Calculated properties

compound  space group  theory  in-plane ρ_0 × λ (⊥ c) [10⁻¹⁶ Ω m²]  ρλ along the c-axis [10⁻¹⁶ Ω m²]
BaRhZn₂  #160  DFT (r2SCAN)  17.88  39.90
AuCaCuLa  #156  DFT (r2SCAN)  15.52  17.42